Simulation summary

r2SCAN gives tetragonal ReTa₄C₄ (space group I4/m) a lowest principal value of ρe-ph at 300 K from the r2SCAN functional of 44.15 μΩ·cm, a ρ_max/ρ_min over crystal directions in r2SCAN of 1.03, a r2SCAN electron-phonon resistivity at 77 K in the Ziman approximation of 7.78 μΩ·cm, a r2SCAN relative temperature coefficient of the electron-phonon resistivity, d(ln ρ)/dT, at 300 K of 0.386 % per K, a Drude relaxation time at 300 K (r2SCAN) of 5.6 fs and an intraband plasma energy at the r2SCAN level of 4.44 eV.

r2SCAN gives Tm4HfN5 (space group I4/m) a lowest principal value of ρe-ph at 300 K from the r2SCAN functional of 16.49 μΩ·cm.

r2SCAN gives cubic AcH₂ (actinium dihydride) (space group Fm3̄m) a lowest principal value of ρe-ph at 300 K from the r2SCAN functional of 19.97 μΩ·cm, a ρ_max/ρ_min over crystal directions in r2SCAN of 1.00, a r2SCAN electron-phonon resistivity at 77 K in the Ziman approximation of 3.86 μΩ·cm, a r2SCAN relative temperature coefficient of the electron-phonon resistivity, d(ln ρ)/dT, at 300 K of 0.399 % per K, a Drude relaxation time at 300 K (r2SCAN) of 14.8 fs and an intraband plasma energy at the r2SCAN level of 4.07 eV.

r2SCAN gives orthorhombic AuAg₂K₂ (space group Immm) a lowest principal value of ρe-ph at 300 K from the r2SCAN functional of 11.31 μΩ·cm, a ρ_max/ρ_min over crystal directions in r2SCAN of 3.86, a r2SCAN electron-phonon resistivity at 77 K in the Ziman approximation of 3.53 μΩ·cm, a r2SCAN relative temperature coefficient of the electron-phonon resistivity, d(ln ρ)/dT, at 300 K of 0.338 % per K, a Drude relaxation time at 300 K (r2SCAN) of 19.1 fs and an intraband plasma energy at the r2SCAN level of 4.11 eV.

r2SCAN gives hexagonal TlHf₃C₂ (space group P6₃/mmc) a lowest principal value of ρe-ph at 300 K from the r2SCAN functional of 12.16 μΩ·cm, a ρ_max/ρ_min over crystal directions in r2SCAN of 4.64, a r2SCAN electron-phonon resistivity at 77 K in the Ziman approximation of 2.62 μΩ·cm, a r2SCAN relative temperature coefficient of the electron-phonon resistivity, d(ln ρ)/dT, at 300 K of 0.393 % per K, a Drude relaxation time at 300 K (r2SCAN) of 18.8 fs and an intraband plasma energy at the r2SCAN level of 3.98 eV.

r2SCAN predicts that tetragonal Pt₃SrSi (space group P4mm) has a lowest principal value of ρe-ph at 300 K from the r2SCAN functional of 8.04 μΩ·cm, a ρ_max/ρ_min over crystal directions in r2SCAN of 1.30, a r2SCAN electron-phonon resistivity at 77 K in the Ziman approximation of 1.77 μΩ·cm, a r2SCAN relative temperature coefficient of the electron-phonon resistivity, d(ln ρ)/dT, at 300 K of 0.361 % per K, a Drude relaxation time at 300 K (r2SCAN) of 32.9 fs and an intraband plasma energy at the r2SCAN level of 3.95 eV.

r2SCAN gives monoclinic LaN₂ (space group C2/c) a lowest principal value of ρe-ph at 300 K from the r2SCAN functional of 17.72 μΩ·cm, a ρ_max/ρ_min over crystal directions in r2SCAN of 3.92, a r2SCAN electron-phonon resistivity at 77 K in the Ziman approximation of 3.40 μΩ·cm, a phonon-limited temperature coefficient of resistivity α (300 K) of 0.393 % per K, a Drude relaxation time at 300 K (r2SCAN) of 8.2 fs and an intraband plasma energy at the r2SCAN level of 4.96 eV.

r2SCAN gives cubic ZnIrSc₂ (space group Fm3̄m) a lowest principal value of ρe-ph at 300 K from the r2SCAN functional of 17.28 μΩ·cm, a ρ_max/ρ_min over crystal directions in r2SCAN of 1.00, a r2SCAN electron-phonon resistivity at 77 K in the Ziman approximation of 3.04 μΩ·cm, a r2SCAN relative temperature coefficient of the electron-phonon resistivity, d(ln ρ)/dT, at 300 K of 0.359 % per K, a Drude relaxation time at 300 K (r2SCAN) of 12.0 fs and an intraband plasma energy at the r2SCAN level of 4.86 eV.

r2SCAN predicts that cubic Be₄Ni₃Co (space group Im3̄m) has a lowest principal value of ρe-ph at 300 K from the r2SCAN functional of 3.67 μΩ·cm, a ρ_max/ρ_min over crystal directions in r2SCAN of 1.00, a r2SCAN electron-phonon resistivity at 77 K in the Ziman approximation of 0.24 μΩ·cm, a phonon-limited temperature coefficient of resistivity α (300 K) of 0.457 % per K, a Drude relaxation time at 300 K (r2SCAN) of 50.0 fs and an intraband plasma energy at the r2SCAN level of 5.17 eV.

r2SCAN gives fluorite-type platinum dialuminide (space group Fm3̄m) a lowest principal value of ρe-ph at 300 K from the r2SCAN functional of 6.92 μΩ·cm, a ρ_max/ρ_min over crystal directions in r2SCAN of 1.00, a r2SCAN electron-phonon resistivity at 77 K in the Ziman approximation of 1.00 μΩ·cm, a r2SCAN relative temperature coefficient of the electron-phonon resistivity, d(ln ρ)/dT, at 300 K of 0.379 % per K, a Drude relaxation time at 300 K (r2SCAN) of 10.6 fs and an intraband plasma energy at the r2SCAN level of 8.17 eV.

r2SCAN predicts that hexagonal SnNb₂Sc₂C₃ (space group P6₃/mmc) has a lowest principal value of ρe-ph at 300 K from the r2SCAN functional of 19.81 μΩ·cm, a ρ_max/ρ_min over crystal directions in r2SCAN of 3.47, a r2SCAN electron-phonon resistivity at 77 K in the Ziman approximation of 3.39 μΩ·cm, a r2SCAN relative temperature coefficient of the electron-phonon resistivity, d(ln ρ)/dT, at 300 K of 0.406 % per K, a Drude relaxation time at 300 K (r2SCAN) of 11.9 fs and an intraband plasma energy at the r2SCAN level of 3.98 eV.

r2SCAN predicts that cubic Sn₄ZnCu₃Lu₄ (space group P4̄3m) has a lowest principal value of ρe-ph at 300 K from the r2SCAN functional of 18.46 μΩ·cm, a ρ_max/ρ_min over crystal directions in r2SCAN of 1.00, a r2SCAN electron-phonon resistivity at 77 K in the Ziman approximation of 3.30 μΩ·cm, a r2SCAN relative temperature coefficient of the electron-phonon resistivity, d(ln ρ)/dT, at 300 K of 0.353 % per K, a Drude relaxation time at 300 K (r2SCAN) of 24.1 fs and an intraband plasma energy at the r2SCAN level of 3.31 eV.